Q: What does GW (G0W0 from r2SCAN) give for LiScAuAl (F-43m)?
A: The computed E_gap is 0.65 eV.

Q: What does PET-OMat-S (machine-learned potential) give for HfAgZn2 (F-43m, cubic)?
A: The arithmetic mean of the Voigt and Reuss shear moduli is 24.67 GPa, the Hill-averaged Young's modulus is 68.67 GPa, the elastic stiffness constant C11 is 119.7 GPa, the elastic stiffness constant C12 is 98.68 GPa, the elastic stiffness constant C44 is 43.19 GPa and the Poisson's ratio from the Hill-averaged bulk and shear moduli is 0.392.

Task: estimate the DFT (r2SCAN) result for KBaSF (P4/nmm, tetragonal) (remark: without LO-TO splitting).
Answer: highest optical phonon frequency at Γ 301 cm-1

Task: estimate the HISS result for Ti2Cr (Cmcm).
Answer: computed E_gap 0.00 eV

Q: What does DFT-PBEsol give for MgScNO (Pmma)?
A: The average volume per atom is 12.3 Å3/atom.

Q: What does PET-MAD-S 1.6 (machine-learned potential) give for FrCs3Br4Cl4 (Amm2, orthorhombic)?
A: The arithmetic mean of the Voigt and Reuss shear moduli is 7.99 GPa, the Hill-averaged Young's modulus is 19.64 GPa, the ω_max(Γ) of the simulation cell is 251.9 cm-1, the formation energy referenced to the C2/m phases of FrBrCl and CsBrCl is -13.07 meV atom⁻¹, the Poisson's ratio from the Hill-averaged bulk and shear moduli is 0.229 and the speed of sound (longitudinal, polycrystalline) is 2.511 km/s.

Task: estimate the DFT (r2SCAN) result for Ta5Ru (C2/m, monoclinic) (uniaxial strain ε = +3% along [010]) (remark: without LO-TO splitting).
Answer: highest optical phonon frequency at Γ 205 cm-1

Q: What does SevenNet-l3i5 (machine-learned potential) give for WPt2Co (Cmmm)?
A: The average volume per atom is 14.3 Å3/atom.

Task: estimate the DFT-PBEsol result for In2GaAsBi2 (Cm, monoclinic) (remark: without LO-TO splitting).
Answer: highest optical phonon frequency at Γ 151 cm-1

Q: What does DFT (r2SCAN) give for Al6PAs5 (C222, orthorhombic) (ε_biax = -0.75% in the (001) plane) (remark: without LO-TO splitting)?
A: The highest optical phonon frequency at Γ is 426 cm-1.

Task: estimate the DFT (LDA) result for Pb2ZnO2Cl2 (C2/m, monoclinic).
Answer: mh* (harmonic average over directions) 0.944 m0

Task: estimate the WC result for Y4CNO2 (I4/mmm) (on the lattice of Sc4CNO2).
Answer: density of states N(E) averaged over approximately EF ± 0.2 eV 0.187 states/eV per atom

Task: estimate the DFT (r2SCAN) result for ScInW2O8 (P-3m1, trigonal) (under 2 GPa).
Answer: average volume per atom 17.1 Å3/atom

Q: What does DFT (LDA) give for CrTe2 (Pa-3, cubic)?
A: The density of states N(E) averaged over approximately EF ± 0.4 eV is 0.713 states/eV per atom, the spin polarization ratio near the Fermi energy is -1.65 % and the largest local magnetic moment (spin contribution) is 2.788 μ_B.

Task: estimate the hybrid DFT (HSE06) result for La3Au3Bi2SbH3 (R3).
Answer: computed Eg^dir 0.867 eV

Q: What does Tersoff (force field) give for zinc-blende SiGe (F-43m) (+4.5% shear strain between [001] and [110])?
A: The strain energy is 9.336 meV atom⁻¹ and the shearing stress is 3.114 GPa.

Q: What does hybrid DFT (HSE06) give for In4N3As (Pm, monoclinic)?
A: The density of states N(E) averaged over approximately EF ± 0.2 eV is 0.061 states/eV per atom.

Task: estimate the DFT (r2SCAN) result for In2NAs (P-4m2, tetragonal).
Answer: length of lattice vector a 3.925 Å, c lattice constant 5.534 Å, theoretical density 6.206 g/cm³, average nearest-neighbor distance 2.332 Å, shortest center-to-vertex distance in the N coordination polyhedron 2.252 Å and maximum first-shell bond length around nitrogen 2.252 Å

Task: estimate the r2SCAN+rVV10 result for Au4Mg3In5 (P-43m, cubic).
Answer: density of states N(E) averaged over approximately EF ± 0.4 eV 0.352 states/eV per atom

Task: estimate the PET-OMat-S (machine-learned potential) result for AgCuCdSnS4 (I-4).
Answer: average volume per atom 23.4 Å3/atom

Task: estimate the HISS+SOC result for Rb2KTeH (P4/mmm, tetragonal).
Answer: computed E_gap 3.29 eV

Task: estimate the DFT (r2SCAN) result for CsRb2Na3As2 (R-3m) (remark: without LO-TO splitting).
Answer: highest optical phonon frequency at Γ 276 cm-1

Q: What does MGGAC give for TlCdSbCl6 (P312, trigonal)?
A: The mh* (harmonic average over directions) is 1.537 m0.

Task: estimate the optB88-vdW result for Hg2Zn3S4Se (R3m, rhombohedral) (in the Cd2Zn3S4Se lattice).
Answer: computed Eg^dir 0.290 eV